Task: estimate the r²SCAN result for ordered CdS₀.₂Te₀.₂Se₀.₆ (space group Cm, No. 8).
Answer: electronic density of states near the Fermi level (within about 0.4 eV) 0.133 states/eV per atom

Task: estimate the vdW-DF result for a neutral N interstitial defect in Ba₃In₃Ga₂ (space group P6₃/mmc, No. 194) (32-atom cell).
Answer: electronic density of states near the Fermi level (within about 0.4 eV) 0.495 states/eV per atom